| crystal | theory | remark | result |
|---|---|---|---|
| amorphous Co–Ga–Ni–B (53 at.% Co, 19 at.% Ga, 18 at.% Ni and 10 at.% B) | DFT-r2SCAN | a learned potential made the glass | mass density 8.490 g/cc; mean coordination number ⟨r⟩ 12.1; mean bond distance 2.487 angstrom; formation energy -0.0221 eV/atom |
| amorphous Si-Al-Ba-O-N (cation ratio Si:Al:Ba = 70:23:7, N/(N+O) = 0.42) | r2SCAN+rVV10 | a learned potential made the glass | mass density 3.107 g/cc; elastic modulus (E) 137 GPa; average cation coordination 4.34; mean bond distance 1.885 angstrom; formation energy -2.20 eV/atom |
| amorphous Sn55In45 oxide | DFT-r2SCAN | a learned potential made the glass | static relative permittivity 15.3 |
| amorphous Si–As–Se–S (6 at.% Si, 14 at.% As, 59 at.% Se and 21 at.% S) | DFT-r2SCAN | a learned potential made the glass | static relative permittivity 7.46 |
| amorphous hafnium silicon titanium zirconium oxide (Hf$_{0.54}$Si$_{0.24}$Ti$_{0.11}$Zr$_{0.11}$O$_2$) | r2SCAN+rVV10 | a learned potential made the glass | mass density 6.768 g/cc; elastic modulus (E) 124 GPa; average cation coordination 5.75; mean bond distance 2.015 angstrom; formation energy -3.46 eV/atom |
| amorphous Zn50Ga32Sn18 oxide | r2SCAN with HSE06's shift | a learned potential made the glass | refractive index n at λ = 633 nm 2.009 |
| amorphous TaBaAlO$_x$ (Ta:Ba:Al = 58:34:8) | DFT-r2SCAN | a learned potential made the glass | static relative permittivity 14.6 |
| amorphous GeBaTiBiO$_x$ (Ge:Ba:Ti:Bi = 64:21:9:6) | DFT-r2SCAN | a learned potential made the glass | static relative permittivity 10.3 |
| amorphous Si-La-O-N (cation ratio Si:La = 77:23, N/(N+O) = 0.76) | r2SCAN+rVV10 | a learned potential made the glass | mass density 3.928 g/cc; elastic modulus (E) 140 GPa; average cation coordination 4.68; mean bond distance 2.030 angstrom; formation energy -1.71 eV/atom |
| amorphous Ge–As–Sb–Te (20 at.% Ge, 9 at.% As, 40 at.% Sb and 31 at.% Te) | r2SCAN+rVV10 | a learned potential made the glass | mass density 5.800 g/cc; elastic modulus (E) 30.3 GPa; mean coordination number ⟨r⟩ 3.01; mean bond distance 2.764 angstrom; formation energy 0.0839 eV/atom |
| amorphous TaLaHfO$_x$ (Ta:La:Hf = 64:31:5) | r2SCAN with HSE06's shift | a learned potential made the glass | theoretical E$_g$ (Tauc) 4.94 eV; refractive index n at λ = 633 nm 2.076 |
| amorphous InAlSnO$_x$ (In:Al:Sn = 59:22:19) | r2SCAN with HSE06's shift | a learned potential made the glass | theoretical E$_g$ (Tauc) 2.44 eV; refractive index n at λ = 633 nm 2.029 |
| amorphous HfBaO$_x$ (Hf:Ba = 71:29) | r2SCAN with HSE06's shift | a learned potential made the glass | theoretical E$_g$ (Tauc) 5.42 eV; refractive index n at λ = 633 nm 1.955 |
| amorphous Ge–Si–Te–Se (25 at.% Ge, 27 at.% Si, 18 at.% Te and 30 at.% Se) | DFT-r2SCAN | a learned potential made the glass | static relative permittivity 13.4 |
| amorphous tin indium magnesium oxide (In/(Sn+In+Mg) = 0.11, Mg/(Sn+In+Mg) = 0.11) | r2SCAN with HSE06's shift | a learned potential made the glass | refractive index n at λ = 633 nm 2.063 |
| amorphous Sn53Ga29Zr18 oxide | r2SCAN with HSE06's shift | a learned potential made the glass | refractive index n at λ = 633 nm 2.046 |
| amorphous NbTiTeO$_x$ (Nb:Ti:Te = 35:7:58) | r2SCAN with HSE06's shift | a learned potential made the glass | theoretical E$_g$ (Tauc) 3.59 eV; refractive index n at λ = 633 nm 2.217 |
| amorphous SiAlO$_x$ (Si:Al = 58:42) | r2SCAN+rVV10 | a learned potential made the glass | mass density 2.414 g/cc; elastic modulus (E) 80.9 GPa; average cation coordination 4.09; mean bond distance 1.689 angstrom; formation energy -3.02 eV/atom |
| amorphous Ge–Se–S (34 at.% Ge, 25 at.% Se and 41 at.% S) | DFT-r2SCAN | a learned potential made the glass | static relative permittivity 6.52 |
| amorphous tantalum titanium aluminum silicon oxide (Ti/(Ta+Ti+Al+Si) = 0.31, Al/(Ta+Ti+Al+Si) = 0.27, Si/(Ta+Ti+Al+Si) = 0.1) | r2SCAN with HSE06's shift | a learned potential made the glass | theoretical E$_g$ (Tauc) 4.26 eV; refractive index n at λ = 633 nm 2.027 |
| amorphous Sb–Se (47 at.% Sb and 53 at.% Se) | r2SCAN with HSE06's shift | a learned potential made the glass; this method failed a lab check: Tauc gap, between like materials | theoretical E$_g$ (Tauc) 1.17 eV |
| amorphous Al60Si28B12 oxide | r2SCAN with HSE06's shift | a learned potential made the glass | theoretical E$_g$ (Tauc) 6.21 eV; refractive index n at λ = 633 nm 1.606 |
| amorphous Al75Sr25 oxide | r2SCAN+rVV10 | a learned potential made the glass | mass density 3.390 g/cc; elastic modulus (E) 94.7 GPa; average cation coordination 4.84; mean bond distance 2.054 angstrom; formation energy -3.25 eV/atom |
| amorphous Ge–Si–Te (14 at.% Ge, 49 at.% Si and 37 at.% Te) | r2SCAN+rVV10 | a learned potential made the glass | mass density 4.206 g/cc; elastic modulus (E) 44.3 GPa; mean coordination number ⟨r⟩ 3.28; mean bond distance 2.479 angstrom; formation energy 0.0986 eV/atom |
| amorphous InSnZnGaO$_x$ (In:Sn:Zn:Ga = 59:18:18:5) | DFT-r2SCAN | a learned potential made the glass | static relative permittivity 16.0 |
| amorphous Co–B (66 at.% Co and 34 at.% B) | DFT-r2SCAN | a learned potential made the glass | mass density 7.962 g/cc; mean coordination number ⟨r⟩ 11.8; mean bond distance 2.315 angstrom; formation energy -0.0243 eV/atom |
| amorphous Hf-La-O-N (cation ratio Hf:La = 74:26, N/(N+O) = 0.27) | DFT-r2SCAN | a learned potential made the glass | static relative permittivity 24.3 |
| amorphous Ge–Si–Se (40 at.% Ge, 21 at.% Si and 39 at.% Se) | r2SCAN+rVV10 | a learned potential made the glass | mass density 4.258 g/cc; elastic modulus (E) 43.4 GPa; mean coordination number ⟨r⟩ 3.22; mean bond distance 2.413 angstrom; formation energy -0.0884 eV/atom |
| amorphous Sn64Si22Zn8In6 oxide | DFT-r2SCAN | a learned potential made the glass | static relative permittivity 12.6 |
| amorphous SnGaSiAlO$_x$ (Sn:Ga:Si:Al = 55:19:18:8) | r2SCAN with HSE06's shift | a learned potential made the glass | theoretical E$_g$ (Tauc) 2.92 eV; refractive index n at λ = 633 nm 1.884 |
| amorphous As–Sb–Te (9 at.% As, 60 at.% Sb and 31 at.% Te) | r2SCAN with HSE06's shift | a learned potential made the glass | refractive index n at λ = 1550 nm 5.829 |
| amorphous Ge–Si–Se (23 at.% Ge, 6 at.% Si and 71 at.% Se) | DFT-r2SCAN | a learned potential made the glass | static relative permittivity 7.69 |